Computed values

At the PBEsol ΔSCF on r2SCAN+rVV10 geometries level, a surface O atom (bonded to 3 Hf, and to Mg of the adsorbate; 1.8 Å below the adsorbate-free surface's top heavy atom) beside the adsorbed product of the step O-H* + MgCp2 → O-Mg(C5H5)* + CpH on hydroxylated monoclinic HfO<sub>2</sub>(-111) slab carrying 2.3 terminal OH groups, 2.3 bridging OH groups and 2.3 H<sub>2</sub>O molecules per square nanometer of surface (surface coverage 0.76 nm⁻²) (remark: its lab check passed, but had no case like this; the product may have lower forms) shows an E<sub>B</sub>(O 1s) (adsorbate-free surface E<sub>vac</sub> = 0, calibrated to one experimental line) of 534.77 eV and an O 1s CLS relative to the substrate component of -0.11 eV.